Calculated properties

compound; symmetry; system; functional; remark; result
hydroxylated wurtzite ZnO(101̄0) (OH_t 3.0 nm⁻², OH_br 3.0 nm⁻², H₂O 3.0 nm⁻²); -; "C atom (in C4H10AlO; bonded to H, O and 2 C) of the adsorbed product of the step O-H* + AlMe2(OiPr) → O-AlMe(OiPr)* + CH4, coverage = 0.75/nm2"; r2SCAN+rVV10; the product may have lower forms; "interatomic distance between bonded C and H atoms 1.10 angstrom; interatomic distance between bonded C and O atoms 1.42 angstrom; C–C bond length 1.52 angstrom; height z (z = 0 at the top heavy atom of the adsorbate-free surface) 1.4 angstrom"
adsorbate-free Si(001)-(2×1); -; "reaction Si4H10(g) → Si2H5* + Si2H5* (dissociative adsorption; the two halves go to the two atoms of one dimer) at whichever two nearby dimer atoms give the lowest path (bare Si and bare Si), 2.36 nm² slab cell"; transition-state theory on HSE06-D3(BJ)//r2SCAN+rVV10; r2SCAN+rVV10 missed its lab check on barriers; "log10 of the reaction rate per free site in s⁻¹ from the gas at 1 Torr and 600 °C 3.8; log10 of the reaction rate per free site in s⁻¹ from the gas at 1 Torr and 800 °C 3.0; log10 of the reaction rate per free site in s⁻¹ from the gas at 1 Torr and 1000 °C 2.4; log10 k (s⁻¹) for barrier crossing from the adsorbed state, 400 °C 9.4; log10 k (s⁻¹) for barrier crossing from the adsorbed state, 600 °C 10.0; log10 k (s⁻¹) for barrier crossing from the adsorbed state, 800 °C 10.4"
B₂Hf; P6/mmm, hexagonal; Osᵢ defect; RPBE on r2SCAN geometries; "not checked against measurements; may not be converged with the cell's size; it pushes an atom of B off its site"; heat of solution of Os from bulk osmium 9.73 eV
tetragonal rutile O₂Sn; -; N_O defect, total magnetization (μB): 0 for q = +5, 1 for q = +4; hybrid DFT (HSE06); "it has rearranged away from the named sites; the same atoms are lower as another defect; an unsure charge correction; from an extrapolated curve; such barriers missed their lab check, and real ones can be far lower"; classical barrier for electron capture at charge state +5 (configuration-coordinate diagram) 0.16 eV
Si diffusion along the coincidence interface of Rh(111) with bcc Ta(110); -; 6:5 surface cells in registry, relative rotation 19.5°, tantalum strained by -0.4% and -2.4%; DFT (PBEsol); "the same calculation in r2SCAN missed its lab check; an idealized interface"; relative energy of substitutional Si, referenced to the most stable Si state there 0.00 eV
α-quartz SiO2(0001) with 9.7 geminal silanols per nm²; -; etch step (*O)2SiF(OH) + HF(g) + HF(g) → (*O)SiF2(OH) + *OH + HF(g) (HF breaking the Si-O back bond, with a second HF as the proton's relay), 1.44 nm² cell; HSE06-D3(BJ)//r2SCAN+rVV10; "r2SCAN+rVV10 missed its lab check on barriers; a higher saddle may lie on the way; the saddle may be that of another motion"; saddle-point energy relative to the separated reactants 0.78 eV
Ge dangling bond with two Ge and one O back bonds near the Ge(001)/Al₂O₃ interface; -; 0.3 Å into the Ge from interface 2, the lower (001) face of Ge against Al2O3, total charge 0, reaction: Ge-H → bare Ge + H on a nearby anion; HISS + transition-state theory with a kT/h prefactor; "one path at one site in one model; not checked against measurements"; "log10 of the zero-point-energy-corrected forward reaction frequency in Hz (s⁻¹) at 125 °C 6.8; log10 of the zero-point-energy-corrected forward reaction frequency in Hz (s⁻¹) at 400 °C 9.5"
GaN; P6₃mc, hexagonal; N primary knock-on atom (PKA), WZ, PKA coordinated by 4 Ga, 192 atoms, 0 K, [0.45 -1 0.55 0.56] recoil, 32° to a PKA→bonded neighbor vector, impact parameter b = 1.0 Å for Ga 1.6 Å downrange; r2SCAN molecular dynamics; "not checked against measurements; from the kinematics of one head-on collision with a free atom"; "minimum xenon ion kinetic energy to reach the recoil threshold for any stable defect 43.1 eV; electron beam energy threshold for any lasting displacement damage 88.1 keV"
reaction of W(C₆H₆)₂ gas with 9 CH₃OH gas to form solid tungsten, 9 CO(g) and 12 CH₄(g); -; -; ωB97M(2) with measured sublimation enthalpies; the same calculation in ωB97M-V missed its lab check; enthalpy of reaction at 298 K -4.42 eV
N at an O site in the (100) twin boundary of the monoclinic HfO₂ polymorph; -; charge -1e, solute coverage 1/1.10 nm⁻²; DFT (PBEsol); "not checked against measurements; no finite-size charge correction"; segregation energy at the most stable site, relative to a substitutional site in bulk HfO₂ (negative = favorable segregation) -0.05 eV
Si–O bond cleavage in SiF₃-OZr(OH)₃ (zirconium silicate cluster model) by H₃PO₄ in aqueous solution; -; 3 extra explicit H2O, [etchant] = 1 M, associative pathway; ωB97M-V/SMD//B3LYP-D4; "this method missed its lab check; no saddle was found, so a constrained structure stands in for it; includes the metal's uptake of water; the metal may hold too few waters; forms with a further bridge, which can be much lower, were left out"; relative Gibbs energy of TS3 (Si-O scission, 25 °C, separated reactants = 0) -1.4 kJ/mol
reaction Zr(CH3O)(MeCp)2(CH3)(g) + 3 SiH2I2(g) → ZrSi2(s) + MeCpH(g) + cyclo[C(CH2)CHCHCHCH](g) + SiI4(g) + 1/2 C2H4(g) + HCHO(g) + 3 H2(g) + 2 HI(g); -; MeCpH: 1-methylcyclopentadiene; optB88-vdW//rev-vdW-DF2; this method missed its lab check, putting depositions too far uphill; "electronic energy of reaction 5.95 eV; ΔG_rxn (200 °C, each gas at 1 bar) 2.13 eV; ΔG_rxn (300 °C, each gas at 1 bar) 1.45 eV; ΔG_rxn (400 °C, each gas at 1 bar) 0.77 eV"
Al₃Ru₂; I4/mmm, tetragonal; Ni impurity, chemical potentials bounded by the elemental phases or spontaneous vacancy formation, competing compounds not considered; RPBE on r2SCAN geometries; "the same calculation in r2SCAN missed its lab check; this route is in doubt"; "Ru-rich equilibrium activation enthalpy of diffusion via V_Ru, with its most stable site as the zero of energy 5.16 eV; activation energy for Al-vacancy-mediated diffusion at equilibrium under Ru-rich conditions, referenced to the most stable site 2.60 eV; activation energy for Ru-vacancy-mediated diffusion at equilibrium under Al-rich conditions, referenced to the most stable site 3.48 eV; Al-rich equilibrium activation enthalpy of diffusion via V_Al, with its most stable site as the zero of energy 6.53 eV"
amorphous In-Ga-Zn oxide (In:Ga:Zn = 1:3:6); -; "O atom (bonded to 2 In and 2 Zn; 3.22 Å from the defect) at interstitial H (charge +1; as a hydroxyl; nearest metals Zn at 2.4 Å, Zn at 2.4 Å, Zn at 2.5 Å, Ga at 2.6 Å and Zn at 2.6 Å)"; DFT (r2SCAN); "such values missed their lab check; a learned potential made the glass"; "¹⁷O C_Q -3.10 MHz; quadrupolar asymmetry 0.82"
reaction Ni(iPr-amd)2(g) + 2 SiH2I2(g) → NiSi2(s) + 2 CH3CH(CH3)NCHCH3(g) + 2 CH3CN(g) + C2H2(g) + 2 H2(g) + 4 HI(g); -; iPr-amd: N,N'-diisopropylacetamidinate; rev-vdW-DF2; this method missed its lab check, putting depositions too far uphill; "electronic energy of reaction 6.60 eV; ΔG_rxn (200 °C, each gas at 1 bar) -0.10 eV; ΔG_rxn (300 °C, each gas at 1 bar) -1.29 eV; ΔG_rxn (400 °C, each gas at 1 bar) -2.47 eV"
transition state in the aqueous cleavage of the Si-O bond of Si(C(CH3)3)(CH3)2-OSiH3 (a cluster model of a silylated oxide or low-k film) by acid hydrolysis with H3O⁺; -; "3 further explicit waters, etchant at 1 mol/L, direct path with no adduct; at this point: Si-O forms, Si-O breaks and H transfer"; ωB97M-V/SMD//B3LYP-D4; -; "Wiberg bond order between the central Si and the leaving O 0.43; intrinsic atomic orbital partial charge on the central silicon atom 1.46 e; partial charge on the leaving oxygen from intrinsic atomic orbital analysis -0.84 e; WBI of the forming Si–O bond 0.21"
Ti(N(CH₃)₂)Cl₂* → TiCl₂* + N(CH₃)₂* on the Si/Ti-terminated Ti₅Si₃(0001) surface; -; -; rev-vdW-DF2; the program warned about an electronic state; "Ti-N separation at the saddle point for the dissociating bond 3.43 angstrom; magnitude of the imaginary vibrational wavenumber at the saddle point, slab kept rigid 30 cm^-1; net Bader charge on the adsorbate in the activated complex -0.64 e; ZPE correction to Ea,fwd -0.03 eV"
Al(N(CH3)2)3 adsorbed on Al/Ni-terminated NiAl(110) precovered with 3.7 PF3 per nm²; -; simulation cell of 1.64 nm² in the surface plane; rev-vdW-DF2; the layer rearranges into a higher form than its reference, and a lower one may exist; "net adsorbate charge (Bader partitioning of the electron density) -0.11 e; ΔWF on adsorption -0.56 eV; highest harmonic wavenumber of the adsorbate 3080 cm^-1"
monoclinic O₂Zr; -; (Ge_Zr–Hf_Zr) defect complex, defect charge -1, electron spin 1/2, point symmetry ~C1; hybrid DFT (HSE06); this charge is never the stable one; "spin population summed over all Ge atoms 0.49 electrons; spin population summed over all Hf atoms 0.00 electrons; spin population summed over all O atoms 0.46 electrons; spin population summed over all Zr atoms 0.05 electrons"
N₂OSi₂; -; Si primary knock-on atom (PKA), sinoite structure (c < b < a), 3 N and 1 O neighbours, 200-atom cell, 0 K, knock-on about 3° from [100], 59° from a bonded-neighbour direction, line of flight 1.5 Å from the N atom 0.9 Å ahead, one 51.4 eV recoil event; r2SCAN molecular dynamics; -; "minimum O–Si pair separation r_min attained in the simulation box 1.25 angstrom; minimum Si–Si distance reached in the cell 1.55 angstrom"
amorphous indium gallium oxide with an atomic In:Ga ratio of 1:2; -; "O atom (bonded to 2 Ga; to 1 In and 2 Ga without the defect; 3.68 Å from the defect) at an O vacancy holding two H (charge +2; as one H on metal and a hydroxyl; the missing O was bonded to 2 In and 1 Ga; nearest metals Ga at 1.9 Å, In at 2.7 Å, Ga at 3.0 Å, Ga at 3.2 Å and In at 3.4 Å)"; DFT (r2SCAN); "such values missed their lab check; a learned potential made the glass"; "¹⁷O C_Q 3.93 MHz; quadrupolar asymmetry 0.82"
cleavage of the Ga-O bond in Ga(OH)₂(H₂O)-OSi(OH)₃ (a model cluster for Ga silicate) by aqueous H₃PO₄; -; pathway with the entering group first bound to the metal, at 1 M etchant with 3 more explicit waters; LC-ωPBE-D3(BJ)/SMD//B3LYP-D4; "this method missed its lab check; includes the metal's uptake of water; the metal may hold too few waters; forms with a further bridge, which can be much lower, were left out"; free energy of the product complex with respect to the isolated reactants at 25 °C -19.4 kJ/mol
(2×2) phase of fcc-site O on Ir(111) at 1/4 ML coverage; -; N atom (bonded to 2 C and Si) of intact adsorbed SiH3(NEt2), coverage = 0.98/nm2; r2SCAN ΔSCF on r2SCAN+rVV10 geometries; "its lab check passed, but had no case like this; at best metastable, as a reacted form is lower"; N 1s core-level binding energy (CLBE, Fermi-level reference, aligned to one measured peak) 398.17 eV
fluorine substituting for oxygen in amorphous indium gallium zinc oxide (In:Ga:Zn = 2:1:2); -; site mean, EF set to the CBM, μ values = ½E(F₂) and ½E(O₂); DD-PBE0; "a learned potential made the glass; not checked against measurements; some sites trap no further electrons; some of its traps are shallow in r2SCAN, and may ionise in a larger cell"; energy required to form the defect in charge state -1 0.55 eV